Relaxed structures from a DFT study of the reaction Ru(acac)2(CO)2* → Ru(CH3C(O)CHC(CH2)O)(acac)(CO)2* + H* on Ru(0001) precovered with 4.4 C2H5 per nm²

They can include metastable forms and reference structures, such as a clean host or a free molecule. Learned potentials proposed many of the starting structures, and made any amorphous part.

A slab (C14H35Ru100), relaxed in rev-vdW-DF2 with the first 50 atoms held:
149
Lattice="13.5531 0 0 -6.7765 11.7373 0 0 0 27.5" pbc="T T F"
Ru 0 1.565 6
Ru 2.711 1.565 6
Ru 5.421 1.565 6
Ru 8.132 1.565 6
Ru 10.842 1.565 6
Ru -1.355 3.912 6
Ru 1.355 3.912 6
Ru 4.066 3.912 6
Ru 6.777 3.912 6
Ru 9.487 3.912 6
Ru -2.711 6.26 6
Ru 0 6.26 6
Ru 2.711 6.26 6
Ru 5.421 6.26 6
Ru 8.132 6.26 6
Ru -4.066 8.607 6
Ru -1.355 8.607 6
Ru 1.355 8.607 6
Ru 4.066 8.607 6
Ru 6.776 8.607 6
Ru -5.421 10.955 6
Ru -2.711 10.955 6
Ru 0 10.955 6
Ru 2.711 10.955 6
Ru 5.421 10.955 6
Ru 1.355 0.782 8.138
Ru 4.066 0.782 8.138
Ru 6.777 0.782 8.138
Ru 9.487 0.782 8.138
Ru 12.198 0.782 8.138
Ru 0 3.13 8.138
Ru 2.711 3.13 8.138
Ru 5.421 3.13 8.138
Ru 8.132 3.13 8.138
Ru 10.843 3.13 8.138
Ru -1.355 5.477 8.138
Ru 1.355 5.477 8.138
Ru 4.066 5.477 8.138
Ru 6.777 5.477 8.138
Ru 9.487 5.477 8.138
Ru -2.711 7.825 8.138
Ru 0 7.825 8.138
Ru 2.711 7.825 8.138
Ru 5.421 7.825 8.138
Ru 8.132 7.825 8.138
Ru -4.066 10.172 8.138
Ru -1.355 10.172 8.138
Ru 1.355 10.172 8.138
Ru 4.066 10.172 8.138
Ru 6.777 10.172 8.138
Ru 1.353 3.911 10.25
Ru -4.055 8.616 10.243
Ru 0.012 10.947 10.25
Ru -0.004 1.576 10.271
Ru 2.715 1.554 10.28
Ru 5.416 1.562 10.283
Ru 8.134 1.576 10.278
Ru 10.846 1.567 10.275
Ru -1.347 3.904 10.27
Ru 4.064 3.928 10.277
Ru 6.773 3.908 10.283
Ru 9.478 3.911 10.277
Ru 0.007 6.243 10.273
Ru 2.711 6.244 10.278
Ru -2.717 6.282 10.25
Ru 5.401 6.25 10.269
Ru 8.139 6.269 10.281
Ru -1.369 8.612 10.279
Ru 1.363 8.619 10.264
Ru 4.057 8.613 10.29
Ru 6.789 8.615 10.284
Ru -5.403 10.944 10.255
Ru -2.715 10.948 10.266
Ru 2.716 10.947 10.267
Ru 5.415 10.955 10.28
Ru 1.35 0.777 12.337
Ru 6.817 0.765 12.336
Ru 9.524 0.798 12.33
Ru 12.172 0.811 12.33
Ru -0.012 3.139 12.327
Ru 8.152 3.123 12.333
Ru 10.835 3.094 12.33
Ru 2.665 3.152 12.321
Ru -1.385 5.468 12.329
Ru 6.799 5.478 12.329
Ru 9.503 5.467 12.348
Ru 0 7.804 12.311
Ru 2.711 7.845 12.33
Ru 5.434 7.851 12.327
Ru 4.044 10.193 12.339
Ru 4.074 0.862 12.369
Ru 5.424 3.095 12.359
Ru 1.323 5.54 12.387
Ru 4.067 5.513 12.425
Ru -2.727 7.8 12.393
Ru 8.076 7.79 12.373
Ru -4.093 10.188 12.397
Ru -1.363 10.164 12.351
Ru 1.337 10.202 12.386
Ru 6.777 10.196 12.354
C -2.635 6.445 14.089
C 6.965 7.1 14.075
C -5.246 10.947 14.072
C 0.156 10.87 14.082
H 1.25 0.342 14.182
H 6.794 0.273 14.225
H -1.82 5.615 14.178
H 6.771 5.954 14.168
C 1.082 6.75 14.165
H 5.906 7.538 14.186
H 0.252 7.568 14.185
H -0.927 10.472 14.234
C 4.418 1.883 14.256
H 5.212 2.725 14.283
H 9.977 5.812 14.289
H 7.274 10.464 14.271
H 1.988 7.363 14.405
H 2.492 3.027 14.453
C 4.111 5.53 14.603
H 4.95 1.113 14.844
H 3.23 4.913 14.796
H 4.984 4.909 14.859
C 3.207 2.388 15.038
H 3.942 7.73 14.991
H -0.16 5.313 15.268
H -1.429 7.764 15.343
H -3.462 11.201 15.302
H 2.598 1.551 15.401
C 0.757 5.901 15.407
C -2.406 7.263 15.374
C 7.589 7.403 15.444
H 1.034 9.362 15.409
C 0.895 10.452 15.369
C -4.43 10.684 15.351
H 1.891 10.915 15.402
C 4.066 6.768 15.52
H 8.605 7.001 15.51
H -3.16 8.049 15.483
H -4.219 9.615 15.46
H 1.563 5.185 15.613
H 7.623 8.484 15.623
H 3.501 3.009 15.902
H 4.983 6.86 16.118
H 3.236 6.696 16.242
H 0.635 6.533 16.306
H -2.437 6.622 16.275
H 7.003 6.947 16.261
H 0.335 10.76 16.27
H -4.968 11.022 16.256
